Simulation summary

| Compound | Space group | System | Method | Remark | Result |
|---|---|---|---|---|---|
| K2AcSbS4 | P2/m | - | BLYP | doubtful | me* 0.38 m₀ |
| Na₃Br₂Cl | Cmcm | - | r2SCAN | - | formation energy from the elements -1.93 eV per atom |
| ScHfNbO₆ | P3̄1c | - | PBEsol | - | calculated VBM–CBM gap 3.14 eV |
| Sr₂Hf₃O₈ | C2/m | at 1.5 GPa | HISS+SOC | - | calculated direct band gap 7.006 eV |
| TiVNi₂Si₄ | P4/mmm | - | HSE06 | - | calculated VBM–CBM gap 0.00 eV |
| VNb₄N₅ | P6̄m2 | - | HSE06 | - | lowest ω_opt(Γ) (< 0 if imaginary) 119.0 1/cm |
| L21 MnPd₂In | - | at 5 GPa | LDA | - | volume per atom 14.7 Å³ per atom |
| Nb₂PdPt₅ | C222 | - | PBEsol | - | speed of sound (longitudinal, polycrystalline) 4.999 km/s; transverse sound velocity vt of the polycrystalline aggregate 2.602 km/s; elastic-constant Debye temperature TD 349.0 K |